DFT results

rev-vdW-DF2//r2SCAN+rVV10 gives the etch step (*O)SiF3 + MeOH(g) → *OH + SiF3(OCH3)(g) (MeOH breaking the last Si-O back bond; once the site has reacted with 2 HF) on amorphous SiO2 with 4.1 OH per nm² (at the Si that starts bonded to F at 1.56, F at 1.57, F at 1.57 and O at 1.60 Å, whose 1.60 Å bond breaks, 1.45 nm² cell) (remark: not checked against measurements; a better way to the gas may need less; one patch of a glass that a learned potential made; one site of one small amorphous model; the surface is metastable, as it has a lower form) an E$_{des}$ of the gaseous product of 0.61 eV.
HSE06-D3(BJ)//r2SCAN+rVV10 with a CCSD(T) cluster correction predicts that the reaction Si2H6(g) + Cl* → SiH3* + SiH3Cl(g) (exchange with a surface group; the two bonds swap partners) at a surface Si atom that is rebonded to a step on Cl-covered Si(001)-2×1 with rebonded SB steps (slab model with a 4.73 nm² lateral cell) (remark: not checked against measurements; includes a rearrangement after desorption; other bonds change too; the product isn't quite the equation's) has a desorption energy of the volatile product of -1.78 eV.